With the study of adsorption in BEEF-vdW (on RPBE's structures), we obtain for T1-Mo5Si3 (001) (slab: large) a BEEF-vdW ensemble spread of the H* binding energy of 0.07 eV, a BEEF-vdW ensemble spread of the Cl* binding energy of 0.11 eV and a σ_BEEF-vdW(ΔE_ads(H) − ΔE_ads(Cl)) of 0.09 eV.
With the study of adsorption in BEEF-vdW (on RPBE's structures), we obtain for Ni6ZnGa8 (11-23) (space group R-3, No. 148) a BEEF-vdW ensemble spread of the H* binding energy of 0.10 eV, a BEEF-vdW ensemble standard deviation of the CO adsorption energy of 0.11 eV and a standard deviation of E_ads(H) − E_ads(CO) over the BEEF-vdW ensemble of 0.07 eV.
Calculations on MnFeB2 (111) (space group Amm2, No. 38) with the study of adsorption in BEEF-vdW (on RPBE's structures) yield a BEEF-vdW ensemble spread of the H* binding energy of 0.06 eV, a BEEF-vdW ensemble standard deviation of the CO adsorption energy of 0.12 eV and a standard deviation of E_ads(H) − E_ads(CO) over the BEEF-vdW ensemble of 0.11 eV.
Calculations on Pt3In7 (111) (space group Im-3m, No. 229) (slab: large) with the study of adsorption in BEEF-vdW (on RPBE's structures) yield a BEEF-vdW ensemble spread of the H* binding energy of 0.10 eV, a BEEF-vdW ensemble standard deviation of the CH3 adsorption energy of 0.19 eV and a standard deviation of E_ads(H) − E_ads(CH3) over the BEEF-vdW ensemble of 0.15 eV.
With the study of adsorption in BEEF-vdW (on RPBE's structures), we obtain for the (001) surface of NiAs2 (space group Pbca) a BEEF-vdW ensemble spread of the H* binding energy of 0.21 eV, a BEEF-vdW ensemble spread of the S* binding energy of 0.35 eV and a σ_BEEF-vdW(ΔE_ads(H) − ΔE_ads(S)) of 0.15 eV.
Calculations on the (130) surface of Ni5Si2 (space group Cccm) with the study of adsorption in BEEF-vdW (on RPBE's structures) yield a BEEF-vdW ensemble spread of the H* binding energy of 0.08 eV, a BEEF-vdW ensemble spread of the S* binding energy of 0.17 eV and a σ_BEEF-vdW(ΔE_ads(H) − ΔE_ads(S)) of 0.11 eV.
With the study of adsorption in BEEF-vdW (on RPBE's structures), we obtain for the (130) surface of V3GaC (space group Cmcm) a BEEF-vdW ensemble spread of the H* binding energy of 0.07 eV.
With the study of adsorption in BEEF-vdW (on RPBE's structures), we obtain for Zr3GaC (010) (space group Cmcm, No. 63) a BEEF-vdW ensemble spread of the H* binding energy of 0.10 eV.
With the study of adsorption in BEEF-vdW (on RPBE's structures), we obtain for thiospinel CuRh2S4 (100) a BEEF-vdW ensemble spread of the H* binding energy of 0.11 eV, a BEEF-vdW ensemble spread of the S* binding energy of 0.09 eV and a σ_BEEF-vdW(ΔE_ads(H) − ΔE_ads(S)) of 0.11 eV.
With the study of adsorption in BEEF-vdW (on RPBE's structures), we obtain for NbSi (210) (space group Pnma, No. 62) (slab: large) a BEEF-vdW ensemble spread of the H* binding energy of 0.06 eV, a BEEF-vdW ensemble spread of the N* binding energy of 0.23 eV and a σ_BEEF-vdW(ΔE_ads(H) − ΔE_ads(N)) of 0.23 eV.
With the study of adsorption in BEEF-vdW (on RPBE's structures), we obtain for Ti2SiC MAX phase (10-10) (slab: large) a BEEF-vdW ensemble spread of the H* binding energy of 0.07 eV.
With the study of adsorption in BEEF-vdW (on RPBE's structures), we obtain for Ni2GaO4 (100) (space group Fd-3m, No. 227) a BEEF-vdW ensemble spread of the H* binding energy of 0.20 eV.
Calculations on Ti2CP (10-10) (space group P63/mmc, No. 194) with the study of adsorption in BEEF-vdW (on RPBE's structures) yield a BEEF-vdW ensemble spread of the H* binding energy of 0.08 eV, a BEEF-vdW ensemble standard deviation of the OH adsorption energy of 0.29 eV and a standard deviation of E_ads(H) − E_ads(OH) over the BEEF-vdW ensemble of 0.33 eV.
With the study of adsorption in BEEF-vdW (on RPBE's structures), we obtain for the (110) surface of Mn2CoAl (space group F-43m) a BEEF-vdW ensemble spread of the H* binding energy of 0.07 eV, a BEEF-vdW ensemble standard deviation of the CH3 adsorption energy of 0.18 eV and a standard deviation of E_ads(H) − E_ads(CH3) over the BEEF-vdW ensemble of 0.11 eV.
Calculations on the (01-12) surface of CdNi4O8 (space group R-3m) with the study of adsorption in BEEF-vdW (on RPBE's structures) yield a BEEF-vdW ensemble spread of the H* binding energy of 0.15 eV, a BEEF-vdW ensemble spread of the O* binding energy of 0.12 eV and a σ_BEEF-vdW(ΔE_ads(H) − ΔE_ads(O)) of 0.24 eV.
Calculations on the (0001) surface of HfTeSe (space group P3m1) with the study of adsorption in BEEF-vdW (on RPBE's structures) yield a BEEF-vdW ensemble spread of the H* binding energy of 0.09 eV.
With the study of adsorption in BEEF-vdW (on RPBE's structures), we obtain for the (010) surface of Y4InTe3 (space group Cmmm) a BEEF-vdW ensemble spread of the H* binding energy of 0.09 eV.
Calculations on Mn3Al2Ge (131) (space group Cmmm, No. 65) with the study of adsorption in BEEF-vdW (on RPBE's structures) yield a BEEF-vdW ensemble spread of the H* binding energy of 0.08 eV, a BEEF-vdW ensemble spread of the N* binding energy of 0.28 eV and a σ_BEEF-vdW(ΔE_ads(H) − ΔE_ads(N)) of 0.24 eV.
With the study of adsorption in BEEF-vdW (on RPBE's structures), we obtain for the (0001) surface of Nb2InC MAX phase (space group P63/mmc) a BEEF-vdW ensemble spread of the H* binding energy of 0.08 eV, a BEEF-vdW ensemble standard deviation of the OH adsorption energy of 0.30 eV and a standard deviation of E_ads(H) − E_ads(OH) over the BEEF-vdW ensemble of 0.24 eV.
With the study of adsorption in BEEF-vdW (on RPBE's structures), we obtain for Ni3(BO3)2 (011) (space group Pnnm, No. 58) a BEEF-vdW ensemble spread of the H* binding energy of 0.18 eV.
Calculations on Zr5InBi3 (10-10) (space group P63/mcm, No. 193) with the study of adsorption in BEEF-vdW (on RPBE's structures) yield a BEEF-vdW ensemble spread of the H* binding energy of 0.08 eV.
Calculations on CrB-type NbB (010) with the study of adsorption in BEEF-vdW (on RPBE's structures) yield a BEEF-vdW ensemble spread of the H* binding energy of 0.09 eV, a BEEF-vdW ensemble standard deviation of the OH adsorption energy of 0.22 eV and a standard deviation of E_ads(H) − E_ads(OH) over the BEEF-vdW ensemble of 0.16 eV.
With the study of adsorption in BEEF-vdW (on RPBE's structures), we obtain for the (0001) surface of Nb2GaC MAX phase (space group P63/mmc) (slab: large) a BEEF-vdW ensemble spread of the H* binding energy of 0.08 eV.
Calculations on BaMn2As2 (001) (space group I4/mmm, No. 139) with the study of adsorption in BEEF-vdW (on RPBE's structures) yield a BEEF-vdW ensemble spread of the H* binding energy of 0.17 eV, a BEEF-vdW ensemble spread of the N* binding energy of 0.21 eV and a σ_BEEF-vdW(ΔE_ads(H) − ΔE_ads(N)) of 0.17 eV.